DFT results

ZnMoO4 (C2/c) by PBEsol => electron effective mass 1.68 m0
monoclinic MgPbCdO2ICl (#8) by PBEsol (remark: doubtful) => electron effective mass 0.64 m0
orthorhombic Ba4SrAu2S4O4 (#71) by r2SCAN => electron effective mass 0.39 m0
tetragonal In4PAs2Sb (#115) by HSE06 => electron effective mass 0.03 m0